DFT results

The reaction Zn-O + H2O → Zn-OH + H-O of one molecule with one Zn-O bond in Zn2SiO4 (amorphous) (at one 2.09 Å bond picked for a low product, with the attacked Zn bonded to 4 O, and the leaving O to 1 Si and 2 Zn at angles of 97° and 137° to the bond, before the molecule comes) was studied in r²SCAN+rVV10 (remark: a learned potential made the glass), where its Bader effective charge of the Zn being attacked equals 1.39 e and its Bader charge of the leaving oxygen equals -1.47 e.